First-principles data

Re at the Σ9 (114)[1-10] symmetric tilt grain boundary in bcc Mo, substituting for Mo 2.1 Å from the boundary plane, one solute atom per 0.84 nm² by DFT-r2SCAN (remark: this method missed its lab check) → segregation energy relative to a substitutional site in bulk Mo (negative = favorable segregation) -0.13 eV